Ag, vacancy-mediated Ti diffusion on the Ag sublattice, path: the lowest for long-range travel / PBEsol / migration energy barrier: 0.83 eV
isolated Ta⁰–Tl⁰ atom pair, lowest electronic state found, unrestricted calculation / scalar-relativistic r²SCAN / ⟨S²⟩ at 1.6 Å: 6.07 / ⟨S²⟩ at 1.8 Å: 6.11 / ⟨S²⟩ at 2 Å: 12.01 / ⟨S²⟩ at 2.2 Å: 12.01 / ⟨S²⟩ at 2.4 Å: 12.01 / ⟨S²⟩ at 2.6 Å: 6.06
GaAs, S incorporated on the As sublattice / r²SCAN with HSE06 band edges (remark: this method missed its lab check) / most positive thermodynamically stable charge state: 1 e / lowest thermodynamically stable charge state: 0.00 e
hydroxylated α-Al2O3(0001), with 15.3 bridging OH per nm², reaction O-H* + TaCl5 → O-TaCl4* + HCl (first ligand exchange), 1.37 nm² cell / ωB97M-V//r²SCAN+rVV10 (remark: not checked against measurements) / adsorption energy of the reactant before it reacts (negative values mean binding): -1.45 eV / ΔE_rxn from the separated reactants to the separated products: -0.92 eV / E_rxn at the most stable site found (separated products vs. separated reactants): -1.88 eV / reaction energy excluding product desorption (separated reactants to adsorbed products): -1.32 eV / energy of desorption of the gaseous product: 0.40 eV
single adatom of Mo on W(110) with one quarter of its top-layer sites taken by Cr / RPBE (remark: the same calculation in r2SCAN+rVV10 missed its lab check on metal adatoms; the slab's magnetism may be an artefact; the added element's arrangement is assumed) / adsorption energy referenced to the isolated gas-phase atom (negative if bound): -5.334 eV
the gas-phase dissociative ionization e⁻ + NbF3 → NbF2⁺ + F + 2 e⁻ / ωB97M-V//ωB97X-D3(BJ) (remark: not checked against measurements; a ground state's spin is unsure) / thermochemical threshold Eth(0 K): 13.65 eV
AlH(N(CH₃)₃)* → AlH* + N(CH₃)₃* on the Al-terminated Al₃Ta(110) surface / harmonic transition-state theory on RPBE//rev-vdW-DF2 / base-10 logarithm of the forward reaction rate constant in s⁻¹ at 200 °C: 7.7 / base-10 logarithm of the forward reaction rate constant in s⁻¹ at 300 °C: 8.7 / base-10 logarithm of the forward reaction rate constant in s⁻¹ at 400 °C: 9.5 / common logarithm of the rate constant of the back reaction in s⁻¹ per site, at 300 °C and unit coverages: 9.7
a (001) superlattice of perovskite SrTiO3 and CaZrO3, 1 and 1 cation planes in turn, stress-free, space group Pc / r²SCAN+rVV10 (remark: not checked against measurements) / average bond length at the Zr sites: 2.080 Å / shortest Zr bond length: 2.047 Å / effective number of nearest neighbors around Zr: 6 / largest zirconium shift from the ideal position: 0.06 Å / largest oxygen shift from the ideal position: 0.64 Å
isolated Fe⁰–Pt⁰ atom pair, pair energy minus the sum of the isolated-atom energies, lowest state found / scalar-relativistic PBE0 (remark: not checked against measurements) / two-body interaction energy at 0.7 Å separation: 731.7 eV / two-body interaction energy at 0.8 Å separation: 413.6 eV / two-body interaction energy at 0.9 Å separation: 242.1 eV
zinc-blende GeSi, Mg incorporated on the Si sublattice, ordered host, 1×10²⁰ defects per cm³ in charge state -2, at 300 K, within the RTA, excluding free-carrier scattering / r²SCAN + T-matrix and Boltzmann transport (remark: this method missed its lab check on dopants that give free carriers; the change in the bonds probably reaches beyond the atoms calculated; the real, disordered material conducts heat much less well) / phonon frequency at 50% thermal conductivity accumulation: 1.5 THz / phonon mean free path ℓ at which the normalised accumulated κ is 50%: 700 nm
p(2×1)-O/Mo(110) (0.5 ML, threefold hollow), F atom (bonded to C; one of 6 alike) of intact adsorbed hexafluoroacetylacetone (enol), surface concentration Γ = 0.89 nm⁻² / r²SCAN on r²SCAN+rVV10 geometries (remark: at best metastable, as a reacted form is lower) / Q_Bader of F (ground state): -0.67 e / final-state Bader charge of F, including the core-hole charge: 0.04 e / screening electrons gained by the adsorbate with the core hole (Bader count, which overstates charge transfer): 0.37 / range of initial-state F 1s core-level shifts among like atoms (max − min): 0.39 eV
beta-Ga₂O₃, C incorporated on the O sublattice adjacent to N incorporated on the O sublattice, charge +3, at a 3-fold site of O, C1 symmetry, local vibrational mode: the 2nd highest of 2, mainly a stretch of O-C / PBEsol at r²SCAN's lattice (remark: its lab check passed, but had no case like this; the structure may be metastable in r2SCAN) / harmonic vibrational wavenumber: 1063 1/cm
reaction V(SH)₃⁺(g) → V(SH)₂⁺(g) + SH(g) / ωB97M-V//ωB97X-D3(BJ) (remark: not checked against measurements; unsure, as CCSD(T) disagrees) / dissociation energy at 0 K: 2.40 eV
baddeleyite-type HfO₂, Mg incorporated on the Hf sublattice adjacent to an O-site vacancy, charge -1, spin 1/2, on the O site with 3 Hf at a mean 2.08 Å, about C1 symmetry, nucleus: Hf with 7 O at 2.05 to 2.25 Å, 3.38 Å from the atom with the most spin / HSE06 / spin-up minus spin-down electron count in the atom's Voronoi cell: 0.007 electrons / site-projected net spin of s character (PAW sphere): 0.001 electrons / atomic d spin population ρd (PAW sphere): 0.007 electrons
the gas-phase ion-pair formation e⁻ + La(iPr-fmd) → La⁺ + iPr-fmd⁻ + e⁻, iPr-fmd: N,N'-diisopropylformamidinato / r²SCAN-D4//ωB97X-D3(BJ) (remark: not checked against measurements; a ground state's spin is unsure; an atom's spin-orbit lowering may be too small) / thermochemical threshold Eth(0 K): 7.59 eV
gaseous AlMe(SiMe3), name: methyl(trimethylsilyl)aluminium / ωB97M-V//ωB97X-D3(BJ) / root-mean-square radius of the excess electron's orbital at the optimized anion geometry: 2.3 Å